We ran r2SCAN with half a core hole on an O atom (neighbours Zn at 1.96 Å (which has 4 O), Zn at 1.97 Å (3 O), Zn at 2.05 Å (4 O), Zn at 2.09 Å (4 O); 2.95 Å from the defect) at an O vacancy (charge 0; the missing O was bonded to 2 Ga and 1 Zn; nearest metals Ga at 1.6 Å, Ga at 1.8 Å, Zn at 2.5 Å, Zn at 3.0 Å and Zn at 3.4 Å) in amorphous Ga-Zn oxide (Ga:Zn = 1:5) (remark: such values missed their lab check; a learned potential made the glass) and found that its shift in the O K-edge absorption threshold with respect to the same atom without the defect is -0.27 eV and its ΔE<sub>centroid</sub> (O K-edge XAS, relative to the same atom without the defect) is -0.10 eV.

When an O atom (neighbours Zn at 1.98 Å (which has 4 O), Zn at 2.00 Å (4 O), Zn at 2.16 Å (4 O), In at 2.20 Å (5 O); 1.61 Å from the defect) at an O vacancy (charge +2; the missing O was bonded to 1 In and 3 Zn; nearest metals Zn at 1.8 Å, Zn at 2.0 Å, In at 2.7 Å, Zn at 2.7 Å and In at 3.3 Å) in a-InZnO (In:Zn = 2:1) is calculated with r2SCAN with a full core hole (remark: such values missed their lab check; a learned potential made the glass), the shift in the O K-edge absorption threshold with respect to the same atom without the defect is 0.43 eV and the ΔE<sub>centroid</sub> (O K-edge XAS, relative to the same atom without the defect) is -0.29 eV.

We ran r2SCAN with half a core hole on the O atom (of those within 4 Å) whose 1s level changes most at an O vacancy (charge +2) in amorphous InGaZnO4 of low density (5.53 g/cm³) (remark: such values missed their lab check; a learned potential made the glass; some sites include a lasting rearrangement of the glass) and found that its mean change in the O K-edge absorption threshold of each atom on introducing the defect, over the 3 O atoms bonded to 2 In, 1 Ga and 1 Zn is -0.32 eV, its mean change in the O K-edge absorption threshold of each atom on introducing the defect, over the 4 O atoms bonded to 1 In, 1 Ga and 1 Zn is -0.35 eV, its mean change in the O K-edge absorption threshold of each atom on introducing the defect, over the 4 O atoms bonded to 1 In, 1 Ga and 2 Zn is -0.28 eV, its shift in the centre of gravity of the O K-edge absorption with respect to the same atom in the absence of the defect, mean across 33 sites is -0.19 eV, its change in centroid energy of an atom's O K-edge absorption on introducing the defect, lowest of 33 sites is -0.68 eV and its highest value over 33 sites of the oxygen K-edge X-ray absorption centroid shift, referenced to the same atom without the defect is 0.59 eV.

We ran r2SCAN with a full core hole on an O atom (neighbours Ga at 1.89 Å (which has 4 O), Ga at 1.93 Å (4 O), Ga at 2.07 Å (4 O); 3.15 Å from the defect) at an O vacancy (charge +2; the missing O was bonded to 2 Ga and 2 Zn; nearest metals Ga at 2.2 Å, Ga at 2.4 Å, Zn at 2.5 Å, Zn at 2.8 Å and Ga at 3.4 Å) in a-GaZnO (Ga:Zn = 5:1) (remark: such values missed their lab check; a learned potential made the glass) and found that its shift in the O K-edge absorption threshold with respect to the same atom without the defect is 0.12 eV and its ΔE<sub>centroid</sub> (O K-edge XAS, relative to the same atom without the defect) is 0.15 eV.